Calculated properties

Within PBEsol, a single Sn adatom at a close-packed step of V(110) is found to have a closest V contact distance at the base of the step of 2.70 Å, an AIM atomic charge at the step's foot of -0.53 e and a size of the Hirshfeld local spin moment at the step foot of 0.00 Bohr magnetons.